First-principles data

| formula | system | theory | remark | binding energy before reaction (negative if bound) [eV] | net reaction energy including product desorption, from separated reactants to separated products [eV] | E(adsorbed products) − E(separated reactants), before desorption [eV] | energy cost of desorbing the gaseous product from the surface [eV] |
|---|---|---|---|---|---|---|---|
| monoclinic HfO2(-111) with hydroxyl coverages of 2.3 OH/nm² (terminal) and 2.3 OH/nm² (bridging) | reaction O-H* + SiPh(OMe)3 → O-SiPh(OMe)2* + MeOH (first ligand exchange), 1.31 nm² cell | RPBE//r²SCAN+rVV10 | not checked against measurements | 0.48 | -0.30 | -0.64 | 0.34 |